First-principles data

Crystal & Space group & System & Functional & Remark & Result \\
\hline
tetragonal Mn$_4$NiAl$_5$ intermetallic & P4/mmm & +2% biaxial strain in the (100) plane, other dimensions held & PBEsol & - & DOS within ~0.2 eV of E$_F$ 0.512 states/eV per atom; spin polarization near the Fermi level -33.91 %; highest spin magnetic moment among all atomic sites 2.333 Bohr magnetons; energy relative to the unstrained structure 9.690 meV per atom; mean biaxial stress (tension positive) 6.030 GPa \\
tetragonal ScPtCu$_2$ intermetallic & P4/mmm & - & SevenNet-0 (machine-learned potential) & doubtful: it relaxed to a cell whose proportions differ from the given one's by over 8% & compression modulus 110 GPa \\
Co$_2$NbRu$_2$W & No. 44 & - & r2SCAN & - & magnetization M 0.67 Bohr magnetons per atom \\
cubic chromium aluminum phosphide Cr$_6$AlP & Pm$\bar{3}$ & - & PBEsol & without LO-TO splitting & top zone-centre optical mode 440 cm^-1 \\
LuCuO3 & Pbcm & - & HSE06 & - & calculated minimum direct energy gap 2.615 eV; 50th-percentile optical transition energy 4.873 eV \\
Ta7Mo & R-3m & - & SCAN+rVV10 & - & DOS within ~0.2 eV of E$_F$ 1.103 states/eV per atom \\
trigonal zirconium hafnium platinum selenide Zr$_2$Hf$_2$PtSe$_{10}$ & P3m1 & +1.5% uniaxial strain along [11-20] & HSE06 & - & calculated band gap E$_g$ 0.64 eV \\
tetragonal Co$_3$Pd$_5$ intermetallic & P4/mmm & +1.5% biaxial strain in the (001) plane & PBEsol & - & energy relative to the unstrained structure 4.524 meV per atom; mean biaxial stress (tension positive) 3.356 GPa \\
Fe3Co & P2/m & - & rev-vdW-DF2 & - & V/N 11.2 Å³ per atom \\
cubic AuRh$_7$ intermetallic & Fm$\bar{3}$m & - & GFN1-xTB (tight binding) & - & V/N 14.7 Å³ per atom \\
ferberite (FeWO4) & P2/c & +2.25% biaxial strain in the (001) plane & MVS & - & magnetization M 0.67 Bohr magnetons per atom \\
tetragonal InTiPt$_6$ intermetallic & P4/mmm & - & TM & doubtful: it includes the strain energy of another functional's geometry & formation energy from the elements -0.67 eV/atom \\